At the PBEsol level, CaMg5Se6 [C2/m] (biaxial ε_∥ = -0.8%, (100) plane) shows a calculated electronic band gap of 2.13 eV.